Simulation summary

DFT-r2SCAN run on Ba2H3I (P-3m1), (10-11) surface finished: specific surface energy = 0.3 J/m²
DFT-r2SCAN run on LaBi2O4Cl (P4/mmm), (001) surface finished: specific surface energy = 0.4 J/m²
r2SCAN+rVV10 run on (001)-oriented Zn5In2Te8 surface (No. 3) (remark: may be polar) finished: specific surface energy = 0.7 J/m²
DFT-r2SCAN run on (001)-oriented Ca8Y surface (No. 139) finished: specific surface energy = 0.5 J/m²
DFT-r2SCAN run on (111)-oriented CsLiSO3·2H2O surface (No. 8) (remark: may be polar) finished: specific surface energy = 0.3 J/m²
DFT-r2SCAN run on (05-54)-oriented Ti6GeN surface (No. 166) finished: specific surface energy = 2.2 J/m²
DFT-r2SCAN run on (011)-oriented K2Mn2Si3O9 surface (No. 7) finished: specific surface energy = 0.9 J/m²
DFT-r2SCAN run on (20-1)-oriented Cd2Ge2As3P surface (No. 5) finished: specific surface energy = 0.7 J/m²